Computed values

Zr5CuIn3 intermetallic (space group P-62m) | r2SCAN | atomic volume: 21 Å3/atom
LaIr2Zn3 intermetallic (space group P6/mmm) | r2SCAN | atomic volume: 18 Å3/atom
Cs2NaCrCl6 (cesium sodium chromium chloride) (space group P-3m1) | r2SCAN+U+rVV10 | atomic volume: 28 Å3/atom
CeCoC2 (cerium cobalt carbide) (space group Cc) | r2SCAN | atomic volume: 13 Å3/atom